DFT results

Crystal, System, Functional, Remark, Result
reaction Rh(cod)(Cp)* → Rh(cyclo[CCHCHCHCH])(cod)* + H* on Rh(211) precovered with 11.2 H per nm², "1.78 nm² cell, cod: 1,5-cyclooctadiene", harmonic transition-state theory on rev-vdW-DF2, "this method missed its lab check on clean surfaces' barriers; may be too fast, as any rise to the separated fragments isn't counted", "log10 of the reaction probability per collision from the gas (300 °C, if the layer doesn't block it) 0.0"
amorphous InGaZnO4 with 6.9 OH per nm², "band of the bend of OH bonded to Ga and In (the lower in wavenumber of 2 such; one mode per cell) at the reacting site after the step O-H* + Si(OEt)4 → O-Si(OEt)3* + EtOH, 1.2 nm² cell", DFT (PBEsol), "such values missed their lab check in r2SCAN+rVV10; one small patch, and a learned potential made the glass; the product may have lower forms; less sure, as it couples to atoms that were held", harmonic wavenumber 432 cm-1
intermediate in the aqueous cleavage of the Si-Ge bond of SiH₂(OH)-GeH₃ (a cluster model of SiGe) by water (helped by H₃PO₄), "3 further explicit waters, etchant at 1 mol/L, direct path with no adduct; at this point: with the bond broken and a new group on the center", B3LYP-D4/C-PCM, -, Si-Ge distance (bond to the leaving group) 4.579 Å
hydroxylated (-111) surface of monoclinic ZrO₂ with 4.5 bridging OH groups per nm², "surface O atom (bonded to H and Zr, and to In of the adsorbate; 0.4 Å above the adsorbate-free surface's top heavy atom) beside intact adsorbed InMe3, surface coverage 0.75 nm⁻²", r²SCAN+rVV10, a bond of the surface opens, bond length O-H 0.96 Å; bond length O-Zr 2.12 Å; bond length O-In (to the adsorbate) 2.23 Å
organosilicate glass (SiCOH) with one methyl group to three Si (modelled as Si30C10O55H30), "reaction Si-O + H2S → Si-SH + H-O of one molecule with one Si-O bond, at one 1.62 Å bond picked for a low transition state, with the attacked Si bonded to 4 O, and the leaving O to 2 Si at an angle of 122° to the bond", rev-vdW-DF2 on r²SCAN+rVV10 geometries, not checked against measurements; the glass is a bond-switching model, energy of the molecule beside the bond before it reacts (relative to the free gas and the empty glass) -0.46 eV
amorphous In-Ga-Zn-O (In:Ga:Zn = 1:3:6), "O atom (bonded to 1 In, 1 Ga and 1 Zn; 2.63 Å from the defect) at an O vacancy holding one H (charge -1; as H on metal; the missing O was bonded to 1 Ga and 3 Zn; nearest metals Zn at 1.5 Å, Ga at 1.7 Å, Zn at 2.0 Å, Zn at 2.3 Å and Ga at 3.5 Å)", r2SCAN meta-GGA, "such values missed their lab check; a learned potential made the glass; metals trap two of the electrons, and in HSE06 such forms are almost never as stable as charge +1", quadrupole coupling C_Q of ¹⁷O 5.04 MHz; field-gradient asymmetry η 0.63
the reaction W(C6H6)2(g) → W(s) + 2 C6H6(g), -, RPBE//rev-vdW-DF2, "this method missed its lab check, putting depositions too far uphill", electronic reaction energy -2.88 eV; reaction free energy with each gas at 1 bar (200 °C) -3.61 eV; reaction free energy with each gas at 1 bar (300 °C) -3.77 eV; reaction free energy with each gas at 1 bar (400 °C) -3.92 eV
W on Mo's site in free-standing monolayer MoS2 (2H) under 2% biaxial compression, -, rev-vdW-DF2, not checked against measurements, formation energy when neutral (from bcc W and bcc Mo) 0.18 eV
interstitial B at the (110) twin boundary in MnP-type NiSi, "most stable interstitial site that displaces no host atom, one solute atom per 0.68 nm²", r2SCAN meta-GGA, not checked against measurements, segregation energy from an interstitial site in bulk NiSi (negative if bound) -0.45 eV
amorphous InZnO_x (In/Zn = 2/1), "In atom (bonded to 5 O at 2.04 to 2.17 Å) (the higher in coupling of 2 such), melt-quench model no. 6, without defects", r²SCAN with semicore states, "such values missed their lab check, which had only other elements; a learned potential made the glass", quadrupole coupling C_Q of ¹¹⁵In 120 MHz
otherwise passivated Si(110):H surface, "reaction Ga(CH3)2* + H* → GaCH3* + CH4(g) (elimination from an adsorbed fragment; the group's CH3 leaves with the other site's H, and its Ga atom bonds to that site) at two bonded surface atoms (Si-Ga(CH3)2 and Si-H), in-plane supercell area of 1.25 nm²", rev-vdW-DF2//r²SCAN+rVV10, not checked against measurements, "reaction energy (to the separated products) 0.90 eV; reaction energy (to the adsorbed products, before desorption) 0.78 eV; desorption energy of the gaseous product 0.13 eV"
amorphous InZnO_x (In/Zn = 1/2), "O atom (bonded to 1 In and 3 Zn; 2.92 Å from the defect) at an O vacancy holding one H (charge +1; as H on metal; the missing O was bonded to 4 Zn; nearest metals Zn at 1.9 Å, Zn at 1.9 Å, Zn at 2.0 Å, Zn at 2.5 Å and Zn at 3.5 Å)", r2SCAN meta-GGA, "not checked against measurements; a learned potential made the glass; without the cell's charged background, about 0.2 eV higher per unit of positive charge; with the core hole its sign may differ", initial-state O 1s binding-energy shift (relative to its element's mean in the defect-free film) 0.04 eV; initial-state O 1s binding-energy shift (relative to the same atom without the defect) 0.10 eV
Hf–N bond cleavage in Hf(OH)₃-NH₂ (a cluster model of an oxidized hafnium nitride surface) by HF₂⁻ in aqueous solution, "pathway with the entering group first bound to the metal, at 1 M etchant with 3 more explicit waters", ωB97M-V/SMD//B3LYP-D4, this method missed its lab check; includes the metal's uptake of water; the metal may hold too few waters, electronic energy of the reactant complex relative to the separated reactants -196.3 kJ/mol; electronic energy of the first transition state relative to the separated reactants (Hf-F forms) -174.2 kJ/mol; electronic energy of the first intermediate relative to the separated reactants (with the bond whole and a new group other than water on the metal) -233.0 kJ/mol; electronic energy of the second transition state relative to the separated reactants (Hf-F forms) -213.3 kJ/mol; electronic energy of the second intermediate relative to the separated reactants (with the bond whole and a new group other than water on the metal) -265.0 kJ/mol; electronic energy of the third transition state relative to the separated reactants (Hf-N breaks) -215.0 kJ/mol
wurtzite-structure ZnO with 4.17% cation-site occupancy by cerium and 4.17% charge-compensating metal-site vacancies, "σ = 0, Zn₄₄Ce₂O₄₈ SQS (one configuration), lowest path found for P reversal of 48 f.u., no constraint on the path", HSE06 on r²SCAN+rVV10 geometries, -, calculated band gap (at the transition state) 2.68 eV
zircon-type ZrSiO₄, "P atom occupying a Si lattice site, charge 0, spin 1/2, about Cs symmetry, nucleus: Si with 4 O at 1.61 to 1.63 Å, 3.67 Å from the atom with the most spin, mean of 2 alike", r²SCAN on HSE06 geometries, this charge is never the stable one, net spin on the atom (in its Voronoi cell) 0.005 electrons
GaN (space group P63mc) doped with 2.7×10²¹ cm⁻³ Sb (6.25% of the N sublattice), "neutral dopants on a regular lattice, r2SCAN cell of the dopant-free crystal, SOC off", TASK on r²SCAN geometries, not checked against measurements; the valence band edge is ill-defined, shift on doping of the lowest level into which the valence band edge splits -0.205 eV; spectral weight of the lowest level into which the valence band edge splits 64 %; shift on doping of the second-lowest level into which the valence band edge splits 2.253 eV; spectral weight of the second-lowest level into which the valence band edge splits 18 %